Computed values

| crystal | space group | case | theory | mean electron effective mass [m_e] |
|---|---|---|---|---|
| C6H16Ga2Cl4N2 | P-1 | at the lattice parameters of C6H16Al2Cl4N2 | r2SCAN+D3(BJ) | 1.66 |